| compound | case | functional | remark | result |
|---|---|---|---|---|
| low-density amorphous InGaZnO4 (4.75 g/cm³) | Zn atom (bonded to 4 O at 1.89 to 2.09 Å), quenched structure 8, no defects | HSE06 on r²SCAN geometries | such values missed their lab check; a learned potential made the glass | ⁶⁷Zn quadrupolar coupling constant C_Q 25.9 MHz |
| amorphous multicomponent oxide with In, Ga and Zn cations in a mole ratio of 1:1:4 | Zn atom (with a share of the trapped electrons; neighbours O at 1.99, 1.99 and 2.17 Å; nearest metal Ga at 2.51 Å; 1.54 Å from the defect) at an O vacancy (charge 0; the missing O was bonded to 1 Ga and 2 Zn; nearest metals Zn at 1.5 Å, Ga at 1.6 Å, Zn at 1.8 Å, Zn at 3.4 Å and In at 3.6 Å) | HSE06 on r²SCAN geometries | such values missed their lab check; a learned potential made the glass; the sign means little, as η is near 1 | ⁶⁷Zn quadrupolar coupling constant C_Q 18.6 MHz; electric field gradient asymmetry parameter 0.97 |
| amorphous indium-zinc oxide (1:3 In:Zn) | Zn atom (bonded to 4 O at 1.86 to 2.08 Å), quenched structure 4, no defects | r2SCAN | such values missed their lab check; a learned potential made the glass | ⁶⁷Zn quadrupolar coupling constant C_Q -27.9 MHz; electric field gradient asymmetry parameter 0.61 |